Al2Ni3Ca (P6/mmm, No. 191)
functional: r2SCAN, with independent particles
film k at 248 nm: 1.84
thin-film refractive index (n) at λ = 248 nm: 1.36